Calculated properties

1. amorphous Al2O3 on an amorphous InGaZn4O7 substrate, C on O's site with added H (charge +7; 2.8 Å into the amorphous InGaZn4O7 from the interface; nearest its centre are O at 0.9 Å, C at 1.3 Å and H at 1.3 Å) in a stack: PBEsol on HSE06 geometries (remark: atoms' shifts narrowly missed their lab check; one small model of the interface; includes a wider rearrangement of the stack; an unsure alignment; atoms move off their sites) defect-induced initial-state In 3d CLS of a single atom at 2.6 Å from the centre of the defect 1.05 eV, initial-state ΔBE(O 1s) due to the defect (single atom, lower ΔBE of 2 site types 2.8 Å from defect center) 0.88 eV, defect-induced initial-state O 1s binding-energy shift for one atom 2.8 Å from the defect center (higher-valued of 2 site types at that distance) 1.10 eV, defect-induced initial-state Ga 2p CLS of a single atom at 2.8 Å from the centre of the defect 1.14 eV, defect-induced initial-state O 1s CLS of a single atom at 3.1 Å from the centre of the defect 0.83 eV, defect-induced initial-state O 1s CLS of a single atom at 3.2 Å from the centre of the defect 0.73 eV